Calculated properties

ordered InP0.5As0.5 (I-42d, tetragonal)
functional: GGA-PBE
V/N: 28.0 A^3/atom

BiSbTe3 (P2/m), sheet, 3 layers
functional: PBE+D3(BJ)
electron affinity (EA): 4.38 eV